First-principles data

compound; space group; case; theory; remark; result
hexagonal La2O3; P-3m1; Hf on La's site next to interstitial H, charge -1, spin 1/2, about Cs symmetry, nucleus: H with 1 Hf at 2.10 Å and 4 La at 2.53 to 2.90 Å, part of the defect, 5.99 Å from the atom with the most spin; HSE06; "a lower, rearranged state exists; the cell is far too small for this state"; "¹H isotropic hyperfine coupling constant 4.10 MHz; ¹H dipolar hyperfine coupling T (A∥ = a_iso + 2T) 0.36 MHz; spin-up minus spin-down electron count in the atom's Voronoi cell 0.002 electrons; s-orbital spin population in the atom's PAW sphere 0.001 electrons"
Al2O3 on InGaZn4O7 (both amorphous); -; "added N atom (bonded to 3 Al at 1.85 to 1.91 Å and 1 Zn at 2.04 Å; 2.4 Å into the amorphous Al2O3 from the interface) at an O vacancy with 2 N in place of 2 O beside it (charge 0; 1.3 Å into the amorphous Al2O3 from the interface) in a stack"; PBEsol ΔSCF on HSE06 geometries; "atoms' shifts narrowly missed their lab check; one small model of the interface; includes a wider rearrangement of the stack; atoms move off their sites"; core-level N 1s binding energy (on a scale that puts the mean O 1s line of the amorphous Al2O3 at 531 eV, calibrated to one measured line of each element) 395.73 eV
β-gallium(III) oxide; C2/m; Mg–Fe defect pair (Mg(Ga)–Fe(Ga)), net charge +1, electron spin 3/2, host Ga sites with 6 bonds to O averaging 2.00 Å and 6 averaging 2.00 Å, symmetry close to C1; PBEsol on HSE06 geometries; the ground state is unsure; "combined contribution of all iron atoms to the net spin magnetisation 2.21 electrons; combined contribution of all gallium atoms to the net spin magnetisation 0.03 electrons; combined contribution of all magnesium atoms to the net spin magnetisation 0.01 electrons; combined contribution of all oxygen atoms to the net spin magnetisation 0.75 electrons"
NH2/H-terminated AlN(10-10) (one NH2 on each surface Al, one H on each surface N); -; band of the symmetric N-H stretch of weakly hydrogen-bonded NH2 bonded to Hf (one mode per cell) at the reacting site before the step N-H* + N-Hf(NH2)3* → (N)2Hf(NH2)2* + NH3 (earlier: HfCl4 binds at N-H and loses Cl as HCl, then NH3 replaces the grafted group's Cl with NH2, releasing HCl (three times)), 0.9 nm² supercell; rev-vdW-DF2; not checked against measurements; per-cell infrared absorption intensity for light polarized normal to the surface 0.1 km/mol
Si0.5Ge0.5(100)-(2×1), with one H on each dimer atom; -; "F atom (in F5W; bonded to W; one of 5 alike) of the adsorbed product of the step Si-H* + WF6 → Si-WF5* + HF, coverage 0.82 per nm²"; PBEsol ΔSCF on r2SCAN+rVV10 geometries; "not checked against measurements; one random arrangement of the alloy; the product may have lower forms; less sure, as electrons probably drifted into a level that the hole pulls down"; E_B(F 1s) − E_B(F 1s, F bonded to W in WF6 gas) -3.65 eV
SiCl3N(C(CH3)(NCH3))(CH3) adsorbed on the mixed Co/Si-terminated CoSi2(110) surface; -; -; optB88-vdW//rev-vdW-DF2; "the same calculation in rev-vdW-DF2 missed its lab check on binding energies; a lower, chelated state may have been missed"; "harmonic ΔG_ads at 200 °C, 10 Pa 0.65 eV; harmonic ΔG_ads at 300 °C, 10 Pa 0.95 eV; harmonic ΔG_ads at 400 °C, 10 Pa 1.26 eV"
freestanding HfO2 membrane with (111) faces and 6 cation layers, derived from the polar oIII polymorph (Pca2_1); -; polar axis c, with 1 × (OH⁻ added on the positive face and H⁺ added on the negative face), doped with 1 Al for Hf and 1 interstitial H per 45 Å² cell, dopants in the outermost cation layer at the polarization's negative face; r2SCAN+rVV10; "not checked against measurements; includes a lasting rearrangement of the host; sensitive to the arrangement of H"; change in vacuum-level discontinuity on dopant incorporation (surface with positive polarization charge minus surface with negative polarization charge) -0.76 eV
aqueous cleavage of the Si-Ge bond of SiH-Ge at a corner of a ten-atom cage cut from silicon and capped with H, as on a (111) face, with Si elsewhere (a cluster model of SiGe) by HF; -; 3 additional explicit water molecules, 1 M etchant, associative mechanism; ωB97M-V/C-PCM//B3LYP-D4; "this method missed its lab check; the change with temperature is unreliable; rough, as its top isn't a saddle; ωB97M-V's barriers for Ge and SiGe are far above those from measured etch rates"; log10 of the reaction rate per bond in 1/s from the Eyring equation at 80 °C with 1 M etchant -8.0
gas-phase reaction Hf(MeCp)2(CH3)2 + Si(OH)(NH2)3 → Hf(OSi(NH2)3)(MeCp)2(CH3) + CH4; -; "second reactant: a molecular model of a silanol on nitride; surface modeled: silicon nitride"; PW6B95-D3(BJ)//ωB97X-D3(BJ); not checked against measurements; enthalpic barrier at 298 K from infinitely separated reactants along the singlet reaction path 0.4 kJ mol⁻¹
rutile germania; P42/mnm; Mn substitutional on Ge (Mn(Ge)), charge -1, spin 2, about D2h symmetry, nucleus: O with 3 Ge at 1.84 to 1.90 Å, 4.4 Å from the atom with the most spin, mean of 2 alike; DD-PBE0 on HSE06 geometries; -; "¹⁷O isotropic hyperfine coupling constant -2.82 MHz; axial component of the ¹⁷O hyperfine tensor, (A∥ − A_iso)/2 -0.23 MHz; electric quadrupole interaction constant eQV_zz/h of O-17 7.56 MHz; spin-up minus spin-down electron count in the atom's Voronoi cell 0.004 electrons"
F-43m phase of SiGe with Mg-for-Si substitution at 6.25% of the Si positions (doping level 1.5×10²¹ cm⁻³); -; ordered alloy, periodically repeated neutral dopants, lattice constants fixed at the undoped r2SCAN values, no SOC; TASK on r2SCAN geometries; not checked against measurements; penetration of the Fermi level into the valence band of the impurity-free host with as many holes in a uniform negative background 0.739 eV
ordered In0.5Al0.5P; P-4m2; Co substitutional on In (Co(In)); r2SCAN; -; "nearest-neighbour Co–P distance, charge state +1 2.26 Å; Co off-site displacement, q = +1 0.01 Å; nearest-neighbour Co–P distance, charge state 0 2.29 Å; Co off-site displacement, q = 0 0.01 Å; nearest-neighbour Co–P distance, charge state -1 2.34 Å; Co off-site displacement, q = -1 0.01 Å"
beta-silicon nitride; -; vacancy–Hf defect pair (Va(N)–Hf(Si)), N site in a shell of 3 Si, mean radius 1.73 Å, charge states +3 and +2 with net moments of 0 μB and 1 μB respectively, the +2 state being metastable; HSE06; "one charge is never the lowest (negative U); such values missed their lab check"; "structural relaxation energy of the q = +3 state from the atomic positions of the q = +2 state 1.50 eV; structural relaxation energy of the q = +2 state from the atomic positions of the q = +3 state 1.94 eV"
ScAl; Pm-3m; Ir on Sc's site, rich limits set by the pure elements or spontaneous vacancies, ignoring other compounds; r2SCAN; "not checked against measurements; may not be converged with the cell's size"; "defect formation energy of dissolved Ir, Sc-rich chemical potentials, bulk Ir reference -0.24 eV; defect formation energy of dissolved Ir, Al-rich chemical potentials, bulk Ir reference -1.23 eV"
SiHCl3* → SiCl3* + H* step on IrSi(011) with Si termination, axes b < a < c, and 19.1 Ir per nm² preadsorbed; -; 1.57 nm² surface supercell; RPBE//rev-vdW-DF2; "the surface itself rearranges; it may split as it lands; further bonds break past the saddle; the reactant is unbound in this method, so this means little"; E_TS − E_IS, with the adsorbed reactant as initial state 0.30 eV
MFM capacitor at V = 0 (film: Pca21 Hf0.5Zr0.5O2 (001), both electrodes: TiN (111) with N termination); -; ordered alloy slab spanning 8 cation planes, NaCl-structure TiN constrained to the film's in-plane lattice, one domain, abrupt interfaces, 1/2 extra hydrogen per outermost cation at the top interface, P referenced to cubic fluorite and pointing away from that interface; r2SCAN+rVV10; "not checked against measurements; an electrode reconstructed"; bulk-normalized out-of-plane polarization at the film's midplane 140 %
Rh substituted for one Ti atom 0.2 Å below the TiN(100) surface; -; -; rev-vdW-DF2; -; "Rh z-coordinate relative to the top atoms of the clean slab (positive towards vacuum) 0.08 Å; deviation of the rhodium atom from the regular lattice position 0.25 Å; nearest-neighbor Rh–N distance 2.17 Å; nearest-neighbor Rh–Ti distance 2.98 Å; net Bader charge of Rh 0.51 e; largest atomic displacement in the host lattice 0.19 Å"
Lu2Ni2Al; Immm; -; TASK; not checked against measurements; "specific Sharvin conductance, (001) plane 0.519 ×10¹⁵ S/m²; specific Sharvin conductance, (100) plane 0.658 ×10¹⁵ S/m²; specific Sharvin conductance, (010) plane 0.341 ×10¹⁵ S/m²; specific Sharvin conductance, (110) plane 0.581 ×10¹⁵ S/m²; specific Sharvin conductance, (101) plane 0.673 ×10¹⁵ S/m²; specific Sharvin conductance, (011) plane 0.407 ×10¹⁵ S/m²"
Al2O3 on In3GaZn2O8 (both amorphous); -; "O atom (bonded to 3 Al at 1.77 to 1.88 Å; 2.4 Å from the defect's centre; 2.7 Å into the amorphous Al2O3 from the interface) at an O vacancy (charge +2; 3.3 Å into the amorphous Al2O3 from the interface) in a stack"; r2SCAN ΔSCF on HSE06 geometries; "atoms' shifts narrowly missed their lab check; one small model of the interface; includes a wider rearrangement of the stack"; O 1s core-level shift relative to the same atom in the defect-free structure 1.00 eV
hydroxylated HfO2(-111) of the monoclinic phase, with 2.3 terminal and 2.3 bridging OH groups per nm²; -; reaction O-H* + Si2H6 → O-SiH3* + SiH4 (first ligand exchange), 1.31 nm² surface cell; rev-vdW-DF2//r2SCAN+rVV10; not checked against measurements; "E(pre-reaction complex) − E(surface) − E(gas-phase reactant) -0.65 eV; overall reaction energy ΔE (isolated reactants → isolated products) -1.11 eV; energy of the separated products relative to the separated reactants for the best site identified -1.06 eV; energy of reaction with all products still adsorbed, relative to the isolated reactants -1.48 eV; gaseous product desorption energy 0.37 eV"
reaction HCOOH* → COOH* + H* on Ir(111) precovered with 1.9 hfac per nm²; -; 1.61 nm² cell, hfac: hexafluoroacetylacetonate; harmonic transition-state theory on rev-vdW-DF2; "this method missed its lab check on clean surfaces' barriers; any barrier to entering the layer is left out"; log10 of the reactive sticking probability at 300 °C, assuming no blocking by the layer -3.8
P21/c monoclinic phase of Hf0.5Zr0.5O2 with Sc dopants on 12.5% of cation sites and Mo co-dopants on 6.25%; -; stress-free, Hf13Zr13Sc4Mo2O64 SQS supercell, one configuration; LDA; not checked against measurements; mean electronic dielectric constant 5.46
aqueous conversion of [CeF2(OH)(H2O)5]⁺ (dodecahedral, singlet) to [CeF2(OH)(H2O)3]⁺ (octahedral, singlet); -; water gained or lost referenced to the liquid; PBE0-D3(BJ)/SMD//B3LYP-D4 with no outer waters; not checked against measurements; standard Gibbs free energy change at 25 °C -14.9 kJ mol⁻¹
α-cristobalite SiO2(101) surface with 4.9 single silanol groups per nm²; -; "band of the wag of CH2 bonded to two C (mixed with the bend of CH bonded to two C and Ir; C-C stretch of CH2 bonded to two C; the higher in wavenumber of 2 such; one mode per cell) at the reacting site after the step O-H* + Ir(MeCp)(chd) → O-Ir(chd)* + MeCpH (chd = 1,3-cyclohexadiene), 1.6 nm² supercell"; rev-vdW-DF2; "not checked against measurements; the product may have lower forms"; per-cell infrared absorption intensity for light polarized normal to the surface 0.5 km/mol
diamond cubic silicon; Fd-3m; Sn–S defect pair (Sn(Si)–S(Si)), charge +1, spin 1/2, about C3v symmetry, nucleus: Si with 4 Si at 2.35 to 2.36 Å, 3.86 Å from the atom with the most spin, mean of 3 alike; PBEsol on HSE06 geometries; "probably depends on the cell's size; the isotropic part lacks core polarization"; "isotropic part of the ²⁹Si hyperfine tensor -5.17 MHz; axial spin-dipolar term b of the ²⁹Si A-tensor (A∥ = a_iso + 2b) -0.48 MHz"
bixbyite (Ia-3) In2O3 with a hydroxylated (111) face carrying bridging OH at an areal density of 3.4 nm⁻²; -; "C atom (in C12H33HfN4; bonded to 2 H, N and C; C-N 1.46 Å, C-C 1.52 Å; one of 2 alike) of reacted Hf(NEtMe)4 (turned into C12H33HfN4 (with H from the slab, on O)), surface concentration Γ = 0.56 nm⁻²"; r2SCAN on r2SCAN+rVV10 geometries; other products may be lower; "Bader atomic charge q(C) in the electronic ground state 0.35 e; atoms-in-molecules (AIM) charge on C with the core vacancy present and its charge counted -0.73 e; adsorbate's uptake of Bader electrons in response to core ionisation (overstates the charge transfer) 0.11"
pristine (-111) facet of m-ZrO2; -; Mg atom (bonded to 3 C, and to 3 O of the surface) of intact adsorbed MgCp2, surface concentration Γ = 0.75 nm⁻²; HSE06 ΔSCF on r2SCAN+rVV10 geometries; "its lab check passed, but had no case like this; partly dissociated, with a bond stretched by over 18%; its calibration, in a metal, may not carry over"; E_B(Mg 2p3/2) (adsorbate-free surface E_vac = 0, calibrated to one experimental line) 55.31 eV
organosilicate glass (SiCOH) with 25% of its bridges as Si-CH2-Si (Si32C16O48H32 model); -; reaction Si-C + H2S → Si-SH + H-C of one molecule with one Si-C bond, molecule alongside one representative 1.86 Å linkage but not yet reacted, for attack on Si (linked to 2 O, 2 C) with C leaving (linked to 2 H, 2 Si, at 107°/110°/115° to the bond); r2SCAN+rVV10; the glass is a bond-switching model; "net atomic charge on the attacked Si (Bader) 3.04 e; q_Bader(leaving C) -1.43 e; net atomic charge of the molecule's S from Bader analysis 0.03 e; Bader effective charge of the H atom that undergoes transfer -0.01 e"
reaction AlI3* → AlI2* + I* on Al/Ni-terminated NiAl(110) precovered with 3.7 (Cp) per nm²; -; 1.64 nm² surface supercell; harmonic transition-state theory on RPBE//rev-vdW-DF2; "the barrier may be too high, as the path starts above the reactants' lowest state; the saddle has no imaginary mode on a rigid slab; any barrier to entering the layer is left out; may be too fast, as any rise to the separated fragments isn't counted"; log10 of the reactive sticking probability at 300 °C, assuming no blocking by the layer -19.0
3C-SiC; F-43m; Be on Si's site, 3C polytype, charge 0, spin 1, about C2v symmetry, nucleus: Si with 4 C at 1.86 to 1.89 Å, 3.66 Å from the atom with the most spin, mean of 2 alike; HSE06; the isotropic part lacks core polarization; "²⁹Si HFC A_xx (principal value of smallest magnitude) 2.88 MHz; intermediate-magnitude principal value of the ²⁹Si hyperfine tensor 3.61 MHz; ²⁹Si A-tensor eigenvalue of greatest magnitude 3.83 MHz"
GaN(0001), with NH2 on three in four of the top Ga atoms and NH3 on the rest; -; etch step *Ga + *NH2 + HF(g) + H2O(g) → *Ga-F + H2O(g) + NH3(g) (HF turning NH2 into NH3, with H2O as the proton's relay), 1.05 nm² cell; ωB97M-V//r2SCAN+rVV10; "not checked against measurements; the polar slab has an unscreened field"; "combined adsorption energy of the two reactant molecules before reaction (negative = exothermic) -0.92 eV; overall reaction energy, separated reactants to separated products -1.24 eV; energy of the adsorbed products relative to the separated reactants, before desorption -0.11 eV"
gaseous SiMe3F; -; name: fluorotrimethylsilane; binary-encounter-Bethe (BEB) theory on G0W0 levels//ωB97X-D3(BJ); not checked against measurements; "k_ion (Maxwellian electrons, k_BT = 2 eV) 1.6e-16 m³/s; k_ion (Maxwellian electrons, k_BT = 3 eV) 1.7e-15 m³/s; k_ion (Maxwellian electrons, k_BT = 5 eV) 1.4e-14 m³/s; k_ion (Maxwellian electrons, k_BT = 10 eV) 8.2e-14 m³/s"